Crystal; Space group; System; Method; Result
CsRb2LaI6; R3; -; HSE06; calculated E_gap 4.8 eV
PdNi3Si4; Amm2; -1% biaxial strain in the (100) plane; r2SCAN; volume 12 Å3/atom
SrPtSi3; #107; -; OFR2; calculated E_gap 0.0 eV
Al2SiGeTe6; #8; -; rVV10; "hole conductivity effective mass (directional harmonic mean) 0.381 m0; G_Hill 14.50 GPa; isotropic Young's modulus in the Voigt–Reuss–Hill (VRH) scheme 37.23 GPa; highest phonon frequency at q = 0 for the cell used in the calculation 372.4 cm^-1; mixing energy relative to AlSiTe3 and AlGeTe3 in the C2/m structure 1.855 meV/atom; Poisson's ratio (Hill) 0.284"